Task: estimate the r²SCAN with semicore states result for an In atom (bonded to 6 O at 2.13 to 2.28 Å) (the higher in coupling of 2 such) in In-Zn-O in the amorphous phase (In:Zn at. ratio 5:1) (quenched structure 5, no defects) (remark: such values missed their lab check, which had only other elements; a learned potential made the glass).
Answer: nuclear quadrupole interaction constant C_Q(¹¹⁵In) 234 MHz

Task: estimate the LAK on r²SCAN geometries result for an In atom (bonded to 5 O; 3.88 Å from the defect) at an O vacancy holding two H (charge +2; as one H on metal and a hydroxyl; the missing O was bonded to 4 In; nearest metals In at 1.9 Å, In at 2.0 Å, In at 2.4 Å, In at 2.6 Å and In at 3.3 Å) in In-Zn-O in the amorphous phase (In:Zn at. ratio 2:1) (remark: such values missed their lab check, which had only other elements; a learned potential made the glass; includes a lasting rearrangement of the glass).
Answer: nuclear quadrupole interaction constant C_Q(¹¹⁵In) 315 MHz